crystal  symmetry  functional  C$_{abs}$/V of a small sphere in water (400–700 nm) [μm²/μm³]  C$_{abs}$/V of a small sphere in water (700–1350 nm) [μm²/μm³]
AgZn$_{2}$Al  #25  DFT (r2SCAN)  6.5  2.1
Ca$_{3}$Zn$_{4}$Ga$_{4}$  #71  DFT (r2SCAN)  24  5.4
Sr3Mg2Au4Ga2  P-3m1  DFT (r2SCAN)  32  5.9
TaNb$_{2}$Si$_{6}$  #21  DFT (r2SCAN)  6.8  3.2
Pd$_{6}$In$_{2}$Bi  #189  DFT (r2SCAN)  22  5.4
FeCoIr2  P4/mmm  DFT (r2SCAN)  8.0  2.4
Zr12Co6In  Im-3  DFT (r2SCAN)  12  4.3
Mg$_{5}$TiPd$_{6}$  #65  DFT (r2SCAN)  21  4.6
SrRh$_{2}$Si  #194  DFT (r2SCAN)  22  4.6
Mn$_{4}$Co$_{3}$Ni  #139  DFT (r2SCAN)  10  7.2
Sc2MgIn2  P4/mbm  DFT (r2SCAN)  23  6.9
Sc3Pd2Al  P4/mmm  DFT (r2SCAN)  25  7.1
SrPt$_{2}$Au$_{10}$  #69  DFT (r2SCAN)  20  5.1
Mg$_{5}$RuZn$_{6}$  #65  DFT (r2SCAN)  10  3.6
Ca$_{2}$ScZrAs$_{4}$  #10  DFT (r2SCAN)  19  8.2
Y$_{2}$RhIrB$_{2}$N$_{2}$  #115  DFT (r2SCAN)  17  7.9
Mg$_{2}$TiNbN$_{4}$  #10  DFT (r2SCAN)  6.9  14
SrMg8Rh4  I4/mmm  DFT (r2SCAN)  22  6.5
NiH  #225  DFT (r2SCAN)  30  6.4
YAg$_{2}$Al$_{3}$  #191  DFT (r2SCAN)  12  4.2
Y$_{2}$MgPd$_{2}$  #71  DFT (r2SCAN)  28  5.7
Hf$_{3}$Ni$_{2}$IrGa$_{3}$  #189  DFT (r2SCAN)  10  4.7
ZrRh2Zn  P4/mmm  DFT (r2SCAN)  13  4.5
Sc$_{2}$InP  #166  DFT (r2SCAN)  14  6.8